[r2SCAN on HSE06 geometries] ferroelectric orthorhombic HfO₂, hafnium-site zirconium next to hafnium-site scandium (Zr_Hf–Sc_Hf), charge 0, spin 1/2, about C1 symmetry, nucleus: O with 1 Zr at 2.02 Å, 1 Hf at 2.10 Å and 1 Sc at 2.16 Å, 2.69 Å from the atom with the most spin (remark: the electron may be partly the host's own; in a test radical the isotropic part was over 25% off the all-electron value): isotropic hyperfine parameter a for ¹⁷O = -8.16 MHz, ¹⁷O dipolar hyperfine coupling T (A∥ = a_iso + 2T) = -9.34 MHz
[HSE06] sapphire (Al₂O₃), aluminum-site hafnium next to oxygen-site chlorine (Hf_Al–Cl_O), charge +1, spin 1/2, about C1 symmetry, nucleus: O with 3 Al at 1.83 to 1.95 Å and 1 Hf at 2.08 Å, 2.08 Å from the atom with the most spin: isotropic hyperfine parameter a for ¹⁷O = -3.26 MHz, ¹⁷O dipolar hyperfine coupling T (A∥ = a_iso + 2T) = -6.03 MHz, eQV_zz/h at the ¹⁷O nucleus = -2.51 MHz, quadrupolar asymmetry parameter ηQ = 0.71, Voronoi spin population of the atom = 0.065 electrons, Np↑ − Np↓ in the atom's PAW sphere = 0.015 electrons